DFT results

| compound | space group | system | functional | remark | ⁸⁹Y isotropic hyperfine coupling constant [MHz] | ⁸⁹Y dipolar hyperfine coupling constant T (A∥ = A_iso + 2T) [MHz] |
|---|---|---|---|---|---|---|
| anatase TiO2 | I41/amd, No. 141 | substitutional Y impurity at the Ti site complexed with a substitutional Y impurity at the Ti site, charge -1, spin 1/2, about C1 symmetry, nucleus: Y with 6 O at 2.10 to 2.28 Å, part of the defect, 4.64 Å from the atom with the most spin | DD-PBE0 on HSE06 geometries | the isotropic part lacks core polarization | 0.26 | -0.02 |
| monoclinic HfO2 | - | substitutional Y impurity at the Hf site complexed with a substitutional W impurity at the Hf site, charge 0, spin 1/2, about C1 symmetry, nucleus: Y with 7 O at 2.16 to 2.35 Å, part of the defect, 3.31 Å from the atom with the most spin | DD-PBE0 on HSE06 geometries | hardly checked against measurements for such a metal; the isotropic part lacks core polarization | -4.12 | -0.34 |
| cubic Y2O3 | Ia-3 | Al on Y's site, charge +2, spin 1, on the Y site with 6 O at a mean 2.28 Å, about C2 symmetry, nucleus: Y with 6 O at 2.21 to 2.37 Å, 2.32 Å from the atom with the most spin, mean of 2 alike | PBEsol on HSE06 geometries | the isotropic part lacks core polarization | 2.25 | -0.07 |
| α-Al2O3 | - | substitutional Y impurity at the Al site complexed with a substitutional C impurity at the O site, charge -1, spin 1/2, about C1 symmetry, nucleus: Y with 5 O at 2.07 to 2.29 Å and 1 C at 2.20 Å, part of the defect, 2.2 Å from the atom with the most spin | PBEsol on HSE06 geometries | the isotropic part lacks core polarization | -87.9 | -11.4 |
| HfZrO4 | Pc, No. 7 | interstitial H complexed with a substitutional Y impurity at the Hf site, polar orthorhombic phase, Hf and Zr in alternate (001) planes, charge +1, spin 1/2, about C1 symmetry, nucleus: Y with 8 O at 2.14 to 3.06 Å and 1 H at 2.74 Å, part of the defect, 2.38 Å from the atom with the most spin | PBEsol on HSE06 geometries | the isotropic part lacks core polarization | 0.79 | -0.57 |